When the Hg₃CdMgTe₅(010) surface (space group Imm2, no. 44) (4.6 Å slab) is calculated with HSE06, the CBM depth below vacuum is 3.5 eV.